First-principles data

r2SCAN gives an O atom (bonded to 2 In, 1 Ga and 1 Zn; 3.39 Å from the defect) at an O vacancy (charge 0; the missing O was bonded to 3 In and 1 Ga; nearest metals In at 1.6 Å, In at 2.2 Å, In at 2.5 Å, Ga at 2.6 Å and Zn at 3.4 Å) in a-InGaZnO$_4$ at a low density of 4.75 g/cm³ (remark: such values missed their lab check; a learned potential made the glass) a C_Q(¹⁷O) of -3.30 MHz and an asymmetry parameter η of the electric field gradient tensor of 0.20.